First-principles data

According to r2SCAN+rVV10, K2CaBi2 (P4/mbm) has an E_form of -0.60 eV per atom. According to r2SCAN+rVV10, GeSiB5 (C2) has a crystal density of 3.43 g/cc, a formation energy with respect to competing phases of 38 meV per atom and a cohesive energy of the solid of 5.76 eV per atom. At the r²SCAN level, CuSi2 (Fm-3m, cubic) shows a current spin polarization P (majority minus minority) of 0.00 %, a min. plasma freq. over all directions of 8.84 eV, a free-carrier plasma frequency along the direction where it is highest of 8.84 eV, a ρλ product of 7.5 10⁻¹⁶ Ω m², a product of bulk resistivity and mean free path along the most favourable axis of 7.5 10⁻¹⁶ Ω m² and a highest ρλ among the transport axes of 7.5 10⁻¹⁶ Ω m². According to r²SCAN, Ir5Te10Tl3 (C2/m, monoclinic) has a crystal density of 8.94 g/cc, a formation energy with respect to competing phases of 58 meV per atom, a cohesive energy of the solid of 3.87 eV per atom and a density of states at the Fermi energy of 0.26 per eV per atom.